Relaxed structures from a DFT study of Al(CH3)Cp adsorbed on Al-terminated D023-ZrAl3(110)

They can include metastable forms and reference structures, such as a clean host or a free molecule. Learned potentials proposed many of the starting structures, and made any amorphous part.

A slab (Al67C6H8Zr18), relaxed in rev-vdW-DF2 with the first 48 atoms held:
99
Lattice="12.1265 0 0 -0.2084 12.1247 0 0 0 25" pbc="T T F"
Al 6.063 0 6
Al 0.993 1.01 6
Al 8.05 2.021 6
Al 2.979 3.031 6
Al 10.036 4.042 6
Al 4.966 5.052 6
Al -0.104 6.062 6
Al 6.952 7.073 6
Al 1.882 8.083 6
Al 8.938 9.094 6
Al 3.869 10.104 6
Al 10.925 11.114 6
Al 3.529 0.505 7.417
Zr 10.662 1.439 7.417
Zr 5.437 2.602 7.417
Al 0.444 3.537 7.417
Al 7.502 4.546 7.417
Zr 2.508 5.481 7.417
Zr 9.41 6.644 7.417
Al 4.416 7.579 7.417
Al 11.474 8.588 7.417
Zr 6.481 9.523 7.417
Zr 1.256 10.685 7.417
Al 8.389 11.62 7.417
Al 6.063 0 8.834
Al 0.993 1.01 8.834
Al 8.05 2.021 8.834
Al 2.979 3.031 8.834
Al 10.036 4.042 8.834
Al 4.966 5.052 8.834
Al -0.104 6.062 8.834
Al 6.952 7.073 8.834
Al 1.882 8.083 8.834
Al 8.938 9.094 8.834
Al 3.869 10.104 8.834
Al 10.925 11.114 8.834
Zr 3.451 0.581 10.25
Al 10.584 1.516 10.25
Al 5.515 2.525 10.25
Zr 0.522 3.46 10.25
Zr 7.423 4.623 10.25
Al 2.43 5.558 10.25
Al 9.488 6.567 10.25
Zr 4.495 7.502 10.25
Zr 11.396 8.665 10.25
Al 6.403 9.599 10.25
Al 1.334 10.608 10.25
Zr 8.467 11.543 10.25
Al 6.072 0.008 11.55
Al 8.039 2.016 11.603
Al 10.031 4.035 11.591
Al -0.102 6.063 11.585
Al 1.88 8.083 11.589
Al 3.862 10.116 11.575
Al 1 1.023 11.725
Al 2.962 3.006 11.731
Al 4.978 5.057 11.705
Al 6.956 7.071 11.684
Al 8.961 9.113 11.721
Al 10.912 11.102 11.727
Zr 2.506 5.475 13.043
Zr 9.432 6.636 13.042
Zr 6.469 9.541 13.035
Zr 10.644 1.447 13.064
Zr 5.425 2.593 13.122
Zr 1.259 10.67 13.053
Al 3.454 0.533 13.336
Al 0.48 3.48 13.391
Al 7.414 4.638 13.398
Al 4.492 7.494 13.4
Al 11.415 8.646 13.406
Al 8.453 11.565 13.425
Al 10.029 4.049 14.247
Al -0.091 6.06 14.241
Al 1.886 8.063 14.239
Al 3.856 10.066 14.218
Al 5.853 12.06 14.177
Al 8.057 2.049 14.26
Al 6.987 7.114 14.45
Al 8.955 9.105 14.544
Al 1.005 1.016 14.555
Al 2.912 3.043 14.575
Al 4.926 5.075 14.622
Al 10.917 11.098 14.556
Al 5.173 1.992 15.903
H 4.827 6.462 16.741
H 3.842 11.94 16.812
H 7.064 4.959 16.941
C 4.862 5.384 16.912
H 5.595 11.706 16.916
C 5.003 0.33 17.03
C 6.044 4.625 17.128
C 3.749 4.592 17.347
H 2.707 4.904 17.322
C 5.673 3.355 17.627
C 4.231 3.362 17.787
H 4.993 0.611 18.097
H 6.364 2.646 18.086
H 3.632 2.56 18.215

A slab (Al67C6H8Zr18), relaxed in rev-vdW-DF2 with the first 48 atoms held:
99
Lattice="12.1265 0 0 -0.2084 12.1247 0 0 0 25" pbc="T T F"
Al 6.063 0 6
Al 0.993 1.01 6
Al 8.05 2.021 6
Al 2.979 3.031 6
Al 10.036 4.042 6
Al 4.966 5.052 6
Al -0.104 6.062 6
Al 6.952 7.073 6
Al 1.882 8.083 6
Al 8.938 9.094 6
Al 3.869 10.104 6
Al 10.925 11.114 6
Al 3.529 0.505 7.417
Zr 10.662 1.439 7.417
Zr 5.437 2.602 7.417
Al 0.444 3.537 7.417
Al 7.502 4.546 7.417
Zr 2.508 5.481 7.417
Zr 9.41 6.644 7.417
Al 4.416 7.579 7.417
Al 11.474 8.588 7.417
Zr 6.481 9.523 7.417
Zr 1.256 10.685 7.417
Al 8.389 11.62 7.417
Al 6.063 0 8.834
Al 0.993 1.01 8.834
Al 8.05 2.021 8.834
Al 2.979 3.031 8.834
Al 10.036 4.042 8.834
Al 4.966 5.052 8.834
Al -0.104 6.062 8.834
Al 6.952 7.073 8.834
Al 1.882 8.083 8.834
Al 8.938 9.094 8.834
Al 3.869 10.104 8.834
Al 10.925 11.114 8.834
Zr 3.451 0.581 10.25
Al 10.584 1.516 10.25
Al 5.515 2.525 10.25
Zr 0.522 3.46 10.25
Zr 7.423 4.623 10.25
Al 2.43 5.558 10.25
Al 9.488 6.567 10.25
Zr 4.495 7.502 10.25
Zr 11.396 8.665 10.25
Al 6.403 9.599 10.25
Al 1.334 10.608 10.25
Zr 8.467 11.543 10.25
Al 6.068 0.011 11.603
Al 8.041 2.012 11.551
Al 10.023 4.048 11.575
Al -0.105 6.064 11.589
Al 1.882 8.082 11.585
Al 3.875 10.109 11.591
Al 0.995 1.007 11.685
Al 2.975 3.019 11.705
Al 4.99 5.069 11.731
Al 6.94 7.066 11.725
Al 8.95 9.107 11.727
Al 10.906 11.092 11.721
Zr 10.643 1.451 13.035
Zr 2.514 5.484 13.042
Zr 1.265 10.664 13.043
Zr 5.446 2.616 13.123
Zr 9.425 6.642 13.053
Zr 6.473 9.541 13.063
Al 7.472 4.621 13.334
Al 3.436 0.592 13.4
Al 0.53 3.463 13.4
Al 4.474 7.545 13.39
Al 11.415 8.646 13.406
Al 8.446 11.558 13.424
Al 8.114 2.023 14.177
Al 10.074 4.055 14.217
Al -0.083 6.059 14.238
Al 1.884 8.071 14.241
Al 3.861 10.112 14.248
Al 5.827 12.117 14.259
Al 0.954 0.976 14.452
Al 10.914 11.098 14.544
Al 2.955 3.072 14.623
Al 4.951 5.123 14.574
Al 6.947 7.061 14.554
Al 8.955 9.103 14.556
Al 6.053 2.899 15.904
H 1.572 3.145 16.744
H 8.217 4.06 16.794
H 8.463 2.311 16.937
C 2.651 3.139 16.913
H 3.132 0.948 16.953
C 7.709 3.11 17.032
C 3.44 1.977 17.135
C 3.414 4.274 17.342
H 3.075 5.307 17.312
C 4.699 2.383 17.631
C 4.656 3.825 17.784
H 5.425 1.714 18.096
H 7.425 3.142 18.098
H 5.442 4.447 18.208

A slab (Al67C6H8Zr18), relaxed in rev-vdW-DF2 with the first 48 atoms held:
99
Lattice="12.1265 0 0 -0.2084 12.1247 0 0 0 25" pbc="T T F"
Al 6.063 0 6
Al 0.993 1.01 6
Al 8.05 2.021 6
Al 2.979 3.031 6
Al 10.036 4.042 6
Al 4.966 5.052 6
Al -0.104 6.062 6
Al 6.952 7.073 6
Al 1.882 8.083 6
Al 8.938 9.094 6
Al 3.869 10.104 6
Al 10.925 11.114 6
Al 3.529 0.505 7.417
Zr 10.662 1.439 7.417
Zr 5.437 2.602 7.417
Al 0.444 3.537 7.417
Al 7.502 4.546 7.417
Zr 2.508 5.481 7.417
Zr 9.41 6.644 7.417
Al 4.416 7.579 7.417
Al 11.474 8.588 7.417
Zr 6.481 9.523 7.417
Zr 1.256 10.685 7.417
Al 8.389 11.62 7.417
Al 6.063 0 8.834
Al 0.993 1.01 8.834
Al 8.05 2.021 8.834
Al 2.979 3.031 8.834
Al 10.036 4.042 8.834
Al 4.966 5.052 8.834
Al -0.104 6.062 8.834
Al 6.952 7.073 8.834
Al 1.882 8.083 8.834
Al 8.938 9.094 8.834
Al 3.869 10.104 8.834
Al 10.925 11.114 8.834
Zr 3.451 0.581 10.25
Al 10.584 1.516 10.25
Al 5.515 2.525 10.25
Zr 0.522 3.46 10.25
Zr 7.423 4.623 10.25
Al 2.43 5.558 10.25
Al 9.488 6.567 10.25
Zr 4.495 7.502 10.25
Zr 11.396 8.665 10.25
Al 6.403 9.599 10.25
Al 1.334 10.608 10.25
Zr 8.467 11.543 10.25
Al 8.046 2.018 11.588
Al 10.038 4.038 11.587
Al -0.104 6.058 11.589
Al 1.885 8.081 11.585
Al 3.873 10.109 11.578
Al 5.838 12.122 11.58
Al 1.002 1.029 11.718
Al 2.965 3.022 11.723
Al 4.979 5.058 11.716
Al 6.932 7.05 11.745
Al 8.941 9.095 11.707
Al 10.913 11.108 11.702
Zr 1.253 10.683 13.038
Zr 10.658 1.448 13.051
Zr 5.446 2.591 13.053
Zr 2.495 5.491 13.056
Zr 9.414 6.635 13.052
Zr 6.448 9.534 13.06
Al 7.465 4.55 13.319
Al 4.455 7.495 13.31
Al 3.467 0.584 13.395
Al 0.499 3.488 13.391
Al 11.373 8.684 13.372
Al 8.518 11.493 13.467
Al 6.097 0.023 14.22
Al 8.062 1.995 14.241
Al 10.039 4.036 14.241
Al 12.009 6.072 14.241
Al 1.843 8.09 14.241
Al 3.766 10.153 14.204
Al 1.01 1.05 14.522
Al 2.963 3.029 14.543
Al 4.991 5.064 14.542
Al 7.026 6.911 14.573
Al 8.886 8.991 14.68
Al 10.992 11.148 14.657
Al 5.737 8.991 15.661
H 11.18 8.592 16.691
C 10.485 9.423 16.801
C 9.075 9.319 16.947
C 10.835 10.804 16.856
H 11.849 11.159 17.049
C 9.623 11.54 17.141
H 9.767 0.497 17.243
H 8.557 8.386 17.177
C 8.568 10.649 17.194
H 7.523 10.907 17.359
C 5.254 8.914 17.573
H 4.442 8.183 17.718
H 4.899 9.889 17.939
H 6.105 8.597 18.195

A slab (Al67C6H8Zr18), relaxed in rev-vdW-DF2 with the first 48 atoms held:
99
Lattice="12.1265 0 0 -0.2084 12.1247 0 0 0 25" pbc="T T F"
Al 6.063 0 6
Al 0.993 1.01 6
Al 8.05 2.021 6
Al 2.979 3.031 6
Al 10.036 4.042 6
Al 4.966 5.052 6
Al -0.104 6.062 6
Al 6.952 7.073 6
Al 1.882 8.083 6
Al 8.938 9.094 6
Al 3.869 10.104 6
Al 10.925 11.114 6
Al 3.529 0.505 7.417
Zr 10.662 1.439 7.417
Zr 5.437 2.602 7.417
Al 0.444 3.537 7.417
Al 7.502 4.546 7.417
Zr 2.508 5.481 7.417
Zr 9.41 6.644 7.417
Al 4.416 7.579 7.417
Al 11.474 8.588 7.417
Zr 6.481 9.523 7.417
Zr 1.256 10.685 7.417
Al 8.389 11.62 7.417
Al 6.063 0 8.834
Al 0.993 1.01 8.834
Al 8.05 2.021 8.834
Al 2.979 3.031 8.834
Al 10.036 4.042 8.834
Al 4.966 5.052 8.834
Al -0.104 6.062 8.834
Al 6.952 7.073 8.834
Al 1.882 8.083 8.834
Al 8.938 9.094 8.834
Al 3.869 10.104 8.834
Al 10.925 11.114 8.834
Zr 3.451 0.581 10.25
Al 10.584 1.516 10.25
Al 5.515 2.525 10.25
Zr 0.522 3.46 10.25
Zr 7.423 4.623 10.25
Al 2.43 5.558 10.25
Al 9.488 6.567 10.25
Zr 4.495 7.502 10.25
Zr 11.396 8.665 10.25
Al 6.403 9.599 10.25
Al 1.334 10.608 10.25
Zr 8.467 11.543 10.25
Al 8.052 2.018 11.585
Al 10.04 4.041 11.589
Al -0.101 6.06 11.587
Al 1.885 8.087 11.588
Al 3.872 10.12 11.58
Al 5.85 12.12 11.578
Al 1.003 1.025 11.723
Al 2.961 3.022 11.719
Al 4.972 5.064 11.702
Al 6.951 7.07 11.706
Al 8.961 9.114 11.746
Al 10.919 11.101 11.716
Zr 5.439 2.605 13.037
Zr 10.652 1.452 13.056
Zr 2.5 5.485 13.051
Zr 9.419 6.64 13.052
Zr 6.469 9.555 13.06
Zr 1.268 10.677 13.053
Al 11.47 8.624 13.32
Al 8.474 11.582 13.312
Al 3.449 0.565 13.395
Al 0.494 3.483 13.39
Al 7.405 4.645 13.37
Al 4.545 7.451 13.466
Al 6.013 0.102 14.204
Al 8.043 2.059 14.241
Al 10.027 4.055 14.241
Al -0.099 6.06 14.241
Al 1.909 8.071 14.241
Al 3.846 10.07 14.221
Al 0.995 1.027 14.543
Al 2.941 3.015 14.522
Al 10.915 11.089 14.543
Al 9.101 9.023 14.575
Al 4.936 4.984 14.656
Al 7.053 7.127 14.679
Al 6.99 10.268 15.661
H 7.525 4.874 16.688
C 5.301 5.136 16.85
C 6.669 5.537 16.798
H 4.984 4.109 17.04
C 6.72 6.949 16.952
C 4.521 6.319 17.139
H 3.438 6.344 17.241
C 5.373 7.406 17.196
H 7.634 7.501 17.181
H 5.076 8.44 17.363
C 7.055 10.757 17.572
H 7.772 11.581 17.717
H 6.073 11.097 17.934
H 7.382 9.913 18.198

A slab (Al67C6H8Zr18), relaxed in rev-vdW-DF2 with the first 48 atoms held:
99
Lattice="12.1265 0 0 -0.2084 12.1247 0 0 0 25" pbc="T T F"
Al 6.063 0 6
Al 0.993 1.01 6
Al 8.05 2.021 6
Al 2.979 3.031 6
Al 10.036 4.042 6
Al 4.966 5.052 6
Al -0.104 6.062 6
Al 6.952 7.073 6
Al 1.882 8.083 6
Al 8.938 9.094 6
Al 3.869 10.104 6
Al 10.925 11.114 6
Al 3.529 0.505 7.417
Zr 10.662 1.439 7.417
Zr 5.437 2.602 7.417
Al 0.444 3.537 7.417
Al 7.502 4.546 7.417
Zr 2.508 5.481 7.417
Zr 9.41 6.644 7.417
Al 4.416 7.579 7.417
Al 11.474 8.588 7.417
Zr 6.481 9.523 7.417
Zr 1.256 10.685 7.417
Al 8.389 11.62 7.417
Al 6.063 0 8.834
Al 0.993 1.01 8.834
Al 8.05 2.021 8.834
Al 2.979 3.031 8.834
Al 10.036 4.042 8.834
Al 4.966 5.052 8.834
Al -0.104 6.062 8.834
Al 6.952 7.073 8.834
Al 1.882 8.083 8.834
Al 8.938 9.094 8.834
Al 3.869 10.104 8.834
Al 10.925 11.114 8.834
Zr 3.451 0.581 10.25
Al 10.584 1.516 10.25
Al 5.515 2.525 10.25
Zr 0.522 3.46 10.25
Zr 7.423 4.623 10.25
Al 2.43 5.558 10.25
Al 9.488 6.567 10.25
Zr 4.495 7.502 10.25
Zr 11.396 8.665 10.25
Al 6.403 9.599 10.25
Al 1.334 10.608 10.25
Zr 8.467 11.543 10.25
Al 6.058 0.005 11.59
Al 8.05 2.027 11.593
Al 10.021 4.042 11.59
Al -0.098 6.052 11.579
Al 1.885 8.083 11.587
Al 3.867 10.101 11.585
Al 1.014 1.034 11.739
Al 2.972 3.019 11.721
Al 4.984 5.065 11.728
Al 6.934 7.052 11.719
Al 8.939 9.09 11.693
Al 10.919 11.108 11.698
Zr 2.51 5.493 13.05
Zr 9.426 6.624 13.036
Zr 6.462 9.527 13.045
Zr 10.637 1.463 13.069
Zr 5.451 2.591 13.058
Zr 1.256 10.683 13.063
Al 3.481 0.563 13.38
Al 0.509 3.497 13.356
Al 7.474 4.583 13.376
Al 4.487 7.511 13.417
Al 11.41 8.639 13.399
Al 8.464 11.523 13.379
Al -0.092 6.077 14.222
Al 1.887 8.084 14.242
Al 3.858 10.103 14.239
Al 5.85 12.118 14.244
Al 8.026 1.99 14.272
Al 10.066 4.063 14.312
Al 2.964 3.018 14.546
Al 6.946 7.043 14.542
Al 8.914 9.049 14.473
Al 1.037 1.008 14.552
Al 4.997 5.055 14.554
Al 10.967 11.057 14.602
Al 10.509 1.163 15.781
H 9.011 5.252 16.519
H 10.901 10.386 16.707
C 9.244 4.228 16.808
C 10.543 11.426 16.84
H 7.202 3.31 16.954
H 11.461 4.266 17.045
C 8.28 3.207 17.073
C 10.518 3.723 17.096
H 9.538 11.304 17.281
C 8.951 2.078 17.543
C 10.378 2.358 17.529
H 11.235 11.821 17.604
H 8.487 1.159 17.898
H 11.11 1.861 18.169
